Formula, Symmetry, Method, Remark, E_form [eV atom⁻¹], measured
KNa2YCl6, "R3, #146", DFT (LDA), doubtful: it includes the strain energy of another functional's geometry, -2.20, -
Pt3TeSe5, "R3, #146", PET-OMat-S (machine-learned potential), doubtful: it includes the strain energy of another functional's geometry, -0.39, -
ordered WS1.5Se0.5, "P21/m, #11", r2SCAN+D3(BJ), -, -0.89, -
MnPd4Al5, "P4/mmm, #123", DFT-PBEsol, -, -0.75, -
Mg4IrPtAl2, P-6m2, DFT-r2SCAN, -, -0.66, -
Cs2TiF4Cl2, "C2/m, #12", DFT-r2SCAN, doubtful: it includes the strain energy of another functional's geometry, -3.06, -
La2Ni2GeSi, P-6m2, BEEF-vdW, doubtful: it includes the strain energy of another functional's geometry, -0.71, -
LaCrCl5F, "I4mm, #107", r2SCAN+rVV10, -, -2.28, -
Te6As3P5, "Pm, #6", HSE06+D3(BJ), doubtful: it includes the strain energy of another functional's geometry, 0.20, -
Cu2HgSnS4, "Pmn21, #31", N12, doubtful: it includes the strain energy of another functional's geometry, -0.26, -
Zr2Hf4SeS, "Amm2, #38", DFT-r2SCAN, -, -0.77, -
ZrPdSi, "P-62m, #189", DFT-HSE06, doubtful: it includes the strain energy of another functional's geometry, -1.10, -
Na3BaSr2AsSb2, Amm2, DFT-PBEsol, -, -0.85, -
Y6Ga2O, "Fm-3m, #225", DFT-HSE06, doubtful: it includes the strain energy of another functional's geometry, -0.91, -
K8Au4P2BiSb, Imm2, MACE-MPA-0 (machine-learned potential), -, -0.48, -
Ga4AlP3Sb2, "Cm, #8", DFT (LDA), doubtful: it includes the strain energy of another functional's geometry, -0.30, -
NiAgRuCu2Al5, Cm, DFT-r2SCAN, -, -0.30, -
Cs2SeF4Cl2, I4/m, DFT (LDA), doubtful: it includes the strain energy of another functional's geometry, -2.09, -
SrIrIn2, "Cmcm, #63", MACE-MPA-0 (machine-learned potential), -, -0.42, -
Sc2O3, "R-3c, #167", DFT-PBEsol, -, -3.63, Sc2O3 (Ia-3): formation enthalpy = -455.6 kcal/mol (298 K)
ZrCoSi, P21/m, DFT (LDA), doubtful: it includes the strain energy of another functional's geometry, -0.86, -
MgLa2HfO6, "P21/c, #14", DFT-r2SCAN, -, -3.64, -
TiTaC, "P3m1, #156", optB88-vdW, doubtful: it includes the strain energy of another functional's geometry, -0.69, -
La3MnFeSb3O14, "R-3m, #166", DFT-PBEsol, -, -2.23, -